crystal  case  functional  remark  ⁷¹Ga quadrupolar coupling constant C_Q [MHz]
underdense amorphous InGaZnO₄ of density 4.75 g/cm³  Ga atom (bonded to 4 O; 3.01 Å from the defect) at an O vacancy (charge +2; the missing O was bonded to 1 In and 2 Ga; nearest metals In at 2.0 Å, Ga at 2.7 Å, Ga at 3.0 Å, Ga at 3.2 Å and Ga at 3.7 Å)  LAK on r²SCAN geometries  such values missed their lab check; a learned potential made the glass; includes a lasting rearrangement of the glass  27.8